First-principles data

Task: estimate the LAK on r²SCAN geometries result for a Ga atom (bonded to 4 O; 3.66 Å from the defect) at interstitial H (charge -1; as a hydroxyl; nearest metals In at 2.7 Å, In at 2.7 Å, In at 2.7 Å, Ga at 2.8 Å and In at 3.2 Å) in indium gallium oxide (amorphous, 3 In per 1 Ga) (remark: such values missed their lab check; a learned potential made the glass; metals trap two of the electrons, and in HSE06 such forms are almost never as stable as charge +1; includes a lasting rearrangement of the glass).
Answer: ⁷¹Ga quadrupole coupling constant (C_Q) -17.2 MHz